Computed values

r²SCAN+rVV10 predicts that the etch step (*O)SiF3 + HF(g) + HF(g) → *OH + HF(g) + SiF4(g) (HF breaking the last Si-O back bond, with a second HF as the proton's relay; once the site has reacted with 2 HF; the site also has a dative bond to *NH2) on amorphous Si2N2O with 1.7 NH2, 3.4 OH and 3.4 NH per nm² (at the Si that starts bonded to F at 1.64, F at 1.64, F at 1.67, N at 1.75 and O at 1.77 Å, whose 1.77 Å bond breaks, 1.18 nm² cell) (remark: this method missed its lab check on barriers; a higher saddle may lie on the way; its edge-sharing tetrahedra may be unusually reactive; one patch of a glass that a learned potential made; one site of one small amorphous model; the by-product is still bonded; the reference surface relaxed to a lower form; the relay never takes the proton; the surface is metastable, as it has a lower form) has a backward barrier from the surface-bound products of 1.43 eV.

harmonic transition-state theory on r²SCAN+rVV10//rev-vdW-DF2 predicts that the reaction CH3OH* → CH2OH* + H* on Ru(0001) precovered with 5.9 C2H5 per nm² (1.02 nm² cell) (remark: the same calculation in rev-vdW-DF2 missed its lab check on clean surfaces' barriers; the barrier may be too high, as the path starts above the reactants' lowest state) has a log10 of the forward rate coefficient in s⁻¹ at 200 °C of 0.8, a log10 of the forward rate coefficient in s⁻¹ at 300 °C of 2.7, a log10 of the forward rate coefficient in s⁻¹ at 400 °C of 4.0, a base-10 logarithm of the per-site reverse rate constant in s⁻¹ at 300 °C and unit coverages of 4.9 and a log10 of the unblocked reaction probability per gas-surface encounter at 300 °C (no blocking by the layer) of -9.6.

PBE0-D3(BJ) on r²SCAN+rVV10 geometries predicts that one triplet O2 molecule in vitreous Y2O3 (remark: not checked against measurements; a learned potential made the glass; the search can miss sites where the gas takes an electron or reacts; for the intact gas, which may also react with the glass; may be too low, as a cell with no path isn't counted; in some cells the gas reacts beyond the saddle, or the gas is partly an ion, which semilocal DFT favours, or some of the gas's spin passes to the glass, or a lower path may be missing, or the top is approximate, as no saddle converged, or counted from a lower form of the glass, or one of the path's saddles is unconfirmed, so the barrier may be too low, or the barrier is only a lower bound for its path) has a median permeation barrier over 3 cells (highest point on the lowest-barrier path through the glass, relative to the free gas) of 2.99 eV.

ωB97M-V//ωB97X-D3(BJ) gives the gas-phase ligand exchange Rh(acac)(cod) + SiH2Cl2 → RhH(cod) + SiHCl2OC(CH3)(CHC(CH3)(O)) (acac: acetylacetonate, cod: 1,5-cyclooctadiene) (remark: not checked against measurements) a H(products) − H(reactants) at 298 K of 102.8 kJ mol⁻¹, a molar Gibbs energy change on reaction at 100 °C and a pressure of 1 bar of 94.6 kJ mol⁻¹, a molar Gibbs energy change on reaction at 200 °C and a pressure of 1 bar of 92.0 kJ mol⁻¹, a molar Gibbs energy change on reaction at 300 °C and a pressure of 1 bar of 89.3 kJ mol⁻¹ and a molar Gibbs energy change on reaction at 400 °C and a pressure of 1 bar of 86.5 kJ mol⁻¹.

DFT (r2SCAN) predicts that an In atom (bonded to 6 O at 2.10 to 2.47 Å) in amorphous In-Ga-Zn oxide (In:Ga:Zn = 2:3:1) (defect-free, quenched sample 8) (remark: such values missed their lab check, which had only other elements; a learned potential made the glass) has a ¹¹⁵In NQCC (C_Q) of 226 MHz and an EFG asymmetry parameter η of 0.75.

r²SCAN+rVV10 gives one Ga atom on free-standing monolayer 1T-ZrS2 with two S vacancies, one in each face and as close as they can be (at the transition state for passing through) an out-of-plane distance from the center plane of the sheet of 0.01 Å, a QTAIM charge of Ga of -0.37 e, a r_min(Ga–Zr) of 2.61 Å and a deformation energy of the sheet of 1.19 eV.

PBEsol with a finer k-mesh on r²SCAN+rVV10 geometries gives a shorted capacitor of polar (Pca21) Hf0.5Zr0.5O2 (111) between Rh(111) electrodes (6 cation planes thick, ordered alloy, fcc Rh strained to fit the film, abrupt single-domain model, polarization counted from cubic fluorite, with 1/2 O removed and 1/2 F added for each outermost cation at its top interface, at the top electrode) (remark: the same calculation in r2SCAN+rVV10 missed its lab check; includes any change in the interface's bonding) an electron barrier change ΔΦ_n upon polarization switching (away from the electrode minus toward it) of -0.22 eV.

DFT (r2SCAN) predicts that diffusion of ruthenium atoms along the Σ9 coincidence-site-lattice symmetric tilt boundary (221)[1-10] in fcc iridium (remark: this method missed its lab check; not relaxed in its magnetic state) has an energy change on segregation from the lowest-energy site in bulk Ir (negative if energetically favourable) of -0.06 eV.

hybrid DFT (HSE06) predicts that P on O's site in rutile SnO2 [P42/mnm] (net spin 1 μB at charge +4 and 0 μB at charge +3) (remark: it has rearranged away from the named sites; one charge is never the lowest (negative U); the same atoms are lower as another defect; an unsure charge correction; from an extrapolated curve; such barriers missed their lab check, and real ones can be far lower) has a ΔE_b for electron capture, q = +4 (classical, from potential energy curves along the configuration coordinate) of 0.00 eV, an electron capture barrier from Marcus theory (initial charge state +4) of 0.00 eV and a Marcus barrier for hole capture in charge state +3 of 2.10 eV.

harmonic transition-state theory on optB88-vdW//rev-vdW-DF2 gives decomposition of RhCl3* to RhCl2* + Cl* on Al/Rh-terminated RhAl(110) preloaded with 5.9 Cl/nm² (slab cell with a surface area of 1.01 nm²) (remark: the same calculation in rev-vdW-DF2 missed its lab check on clean surfaces' barriers; the saddle has no imaginary mode on a rigid slab; any barrier to entering the layer is left out; may be too fast, as any rise to the separated fragments isn't counted) a log10 of the unblocked reaction probability per gas-surface encounter at 300 °C (no blocking by the layer) of 0.0.

hybrid DFT (HSE06) predicts that Hf on Ge's site next to N on O's site in α-quartz GeO2 [P3121] (in its lowest form at each charge) (remark: the pair may not be bound; not checked against measurements) has a lowest eigenvalue of the elastic dipole tensor in charge state -1, with the Fermi level at the VBM (positive for lattice expansion) of 2.0 eV, a median eigenvalue of P_ij for q = -1 and E_F = E_v (positive = lattice expansion) of 4.7 eV and an elastic dipole tensor, max. principal value (q = -1, E_F at VBM, > 0 for expansion) of 8.7 eV.

r²SCAN on r²SCAN+rVV10 geometries gives a W atom (in ClW; bonded to Cl, and to 4 Ta of the surface) of reacted WCl5 (split into ClW (on Ta) and 4 × Cl (on Ta)) on uncovered (110) face of tantalum (surface coverage 0.81 nm⁻²) (remark: other products may be lower) a ground-state Bader charge of W of -0.06 e, a Q_Bader of W (final state, incl. core-hole charge) of -0.50 e and an extra electrons in the adsorbate's Bader volumes with the core hole relative to the ground state (overestimate of charge transfer) of 1.38.

r²SCAN+rVV10 gives polar orthorhombic (Pca21) Hf0.5Zr0.5O2 with Y on 6.25% of the cation sites and Ta on 6.25% of the cation sites (+2% biaxial strain relative to the polar phase's (001) plane, lowest-energy orientation for this phase, one Hf14Zr14Y2Ta2O64 SQS cell) an effective CN of Y of 6.7, an average length of bonds to Y of 2.273 Å, an effective CN of Hf of 6.5, an average length of bonds to Hf of 2.138 Å, an effective CN of Zr of 6.6 and an average length of bonds to Zr of 2.154 Å.

r²SCAN+rVV10 gives sphalerite-structure AlN:(Sr,Sn) with 12.5 at.% Sr and 12.5 at.% Sn relative to all cations (fully relaxed, single Al36Sr6Sn6N48 SQS) a cell volume normalized per cation site of 23.92 Å^3.

G0W0 from r²SCAN + r²SCAN relaxation energies predicts that the point defect Cu_i in cubic Zn4SeS3 [P-43m, No. 215] (ordered phase of the alloy) (remark: a lower state may be missing; less sure for a partly filled d or f shell; a charge may not be stable; the host's gap may be too narrow; not converged with the cell's size; not checked against measurements) has an E(+/−) - E_VBM of 3.30 eV.

r²SCAN on HSE06 geometries gives the point defect Pt_i in 4H-SiC [P63mc, No. 186] (4H polytype, charge +1, spin 1/2, about C1 symmetry, nucleus: C with 4 Si at 1.84 to 2.04 Å and 1 Pt at 2.18 Å, 3.38 Å from the atom with the most spin) a net spin within the atom's Voronoi cell of 0.050 electrons.